Calculated properties

BaSn2O3 (C2) by r2SCAN meta-GGA => elastic constant C11 65.0 GPa, elastic constant C12 25.0 GPa, elastic constant C13 36.5 GPa, elastic constant C22 58.1 GPa, elastic constant C23 20.0 GPa, elastic constant C33 86.8 GPa